Computed values

1. tetragonal SrHfO3 (space group I4/mcm), -0.8% biaxial strain in the (001) plane: PBE mean electron mass 0.64 electron masses
2. L10 NiZn: PBE (remark: without LO-TO splitting) top optical phonon 249 cm⁻¹
3. SiSn (space group I-4m2): PET-OMAD-S (machine-learned potential) energy of formation 0.27 eV per atom
4. Sr2TiMnS6 (space group Fm-3m): LDA density of states within about 0.2 eV of the Fermi level 0.332 states/eV per atom, spin polarisation near the Fermi level -27.43 %, largest spin moment on one atom 2.288 μB
5. In3Al4NAs6 (space group R3m, no. 160): PET-OMAD-S+D3(BJ) (machine-learned potential) lowest optical phonon at the zone centre (negative if imaginary) -44.42 cm⁻¹
6. Ni2AsSb (space group P-6m2, no. 187): PBEsol+SOC density of states within about 0.2 eV of the Fermi level 0.528 states/eV per atom, mean Fermi velocity 5.661 10⁵ m/s
7. TaNbSb2O10 (space group Pm, no. 6), +0.75% isotropic strain within the (100) plane: PET-OMAD-S (machine-learned potential) energy relative to the unstrained cell 1.631 meV/atom, mean in-plane stress, positive in tension 2.638 GPa
8. paraelectric lithium metatantalate, under 16 GPa pressure: AM05 mean electron mass 0.65 electron masses
9. GeSn5 (space group P3m1, no. 156): PBEsol (remark: doubtful) density of states within about 0.2 eV of the Fermi level 0.089 states/eV per atom
10. Y2In2AlN5 (space group R-3m, no. 166), +1% isotropic strain within the (0001) plane: PBEsol calculated smallest direct gap 1.485 eV
11. InGaZnO4 (space group R3m): PBEsol (remark: doubtful) static permittivity 11.3
12. Co2PI (space group P-6m2), on the lattice of Fe2PI: PBE net moment 0.27 μB per atom
13. cubic perovskite CaNbO3 (space group Pm-3m, no. 221): MACE-MPA-0 (machine-learned potential) shear modulus (Hill average) 65.91 GPa, Young's modulus (Hill average) 177.4 GPa, elastic constant C11 376.1 GPa, elastic constant C12 99.10 GPa, elastic constant C44 38.04 GPa, Poisson's ratio (Hill average) 0.346
14. HfZrTi2O8 (space group Cmm2, no. 35), [100] axis strained uniaxially by -1%: r2SCAN (remark: without LO-TO splitting) top optical phonon 814 cm⁻¹
15. CrPCl, 2D sheet, uniaxially strained in-plane by +1%, normal to a shortest lattice vector: CHGNet 0.3.0 (machine-learned potential) energy relative to the unstrained cell 0.256 meV/atom, uniaxial stress, positive in tension 0.203 N/m
16. HfRhGe (space group P-62m, no. 189): PBEsol energy of formation -0.93 eV per atom
17. MoFe (space group Cmme, no. 67), [100] axis strained uniaxially by -1%: PBE net moment 1.05 μB per atom
18. AgAlS2 (space group R3m): r2SCAN (remark: doubtful: it includes the strain energy of another functional's geometry) energy relative to the I-42d structure 89.83 meV/atom
19. PdCoNi6 (space group R-3m, no. 166): PET-OMat-S (machine-learned potential) lowest optical phonon at the zone centre (negative if imaginary) 63.33 cm⁻¹
20. SrCaW2S6 (space group P4/mmm, no. 123): LDA (remark: doubtful) density of states within about 0.2 eV of the Fermi level 0.323 states/eV per atom
21. ZnIn2S4 (zinc thioindate) (space group I-4, no. 82): r2SCAN hole mass (harmonic mean over directions) 0.489 m_e
22. Zr3Ti3In2C2 (space group P-4m2, no. 115): LDA volume 16.4 Å³ per atom
23. TaZrTi2Si4 (space group Pm, no. 6): MACE-MPA-0 (machine-learned potential) bulk modulus 155 GPa
24. Ag2GeO2 (space group C2/c, no. 15), [001] axis strained uniaxially by +3%: PBEsol hole mass (harmonic mean over directions) 0.855 m_e, energy relative to the unstrained cell 3.615 meV/atom, uniaxial stress, positive in tension 2.653 GPa